Calculated properties

The (001) face of Mn4UP2 in P42/mnm (8.9 Å thin film) was studied in r2SCAN (remark: doubtful), where its calculated band gap equals 0.0 eV.
Within HSE06, the (100) face of AgZrHf in I4mm (4.8 Å thin film) is found to have a calculated band gap of 0.0 eV.